DFT results

crystal & symmetry & method & remark & SrSnF$_{6}$–SrGeF$_{6}$ mixing energy (Fm$\bar{3}$m endmembers as reference) [meV atom⁻¹] \\
\hline
SnSr$_{3}$Ge$_{2}$F$_{18}$ & Immm & mBEEF & doubtful: it includes the strain energy of another functional's geometry & 4.292 \\